DFT-r2SCAN run on CaAc2ZrO6 [P21/c] finished: hole effective mass m_h* at 4° from [100] = 3.3 m₀, m* of holes at 4° from the normal to (001) = 4.3 m₀, hole effective mass along b = 5.0 m₀
DFT-r2SCAN run on LaP6N12H4 [Aem2, no. 39] finished: m*_h,∥c = 1.4 m₀, hole effective mass along b = 3.8 m₀, hole eff. mass (a direction) = 14 m₀
DFT-r2SCAN run on Ba2CaH6 [P-3m1, no. 164] finished: hole effective mass m_h* in the (001) plane = 0.73 m₀, m*_h,∥c = 0.28 m₀
DFT-r2SCAN run on Gd2HfO5 [Cmcm, no. 63] finished: m*_h,∥c = 1.4 m₀, hole eff. mass (a direction) = 3.5 m₀, hole effective mass along b = 4.5 m₀
DFT-r2SCAN run on K4CaSi3O9 [Ama2, no. 40] finished: hole eff. mass (a direction) = 10 m₀, hole effective mass along b = 36 m₀
r²SCAN+rVV10 run on RbNa2LiCl4 [Cmcm, no. 63] finished: m*_h,∥c = 2.0 m₀, hole eff. mass (a direction) = 7.2 m₀, hole effective mass along b = 7.5 m₀
r²SCAN+U run on NiPt(BO3)2 [R-3, no. 148] finished: hole effective mass m_h* in the (001) plane = 2.5 m₀, m*_h,∥c = 2.2 m₀
r²SCAN+rVV10 run on K2Mg2InCl7 [I4/mmm] finished: hole effective mass m_h* in the (001) plane = 0.95 m₀